First-principles data

Calculations on ZrTiN (C2/m) with r²SCAN yield a states at the Fermi level per eV per atom of its element (Zr 4d) of 0.79, a states at the Fermi level per eV per atom of its element (Ti 3d) of 0.99 and a states at the Fermi level per eV per atom of its element (N 2p) of 0.076.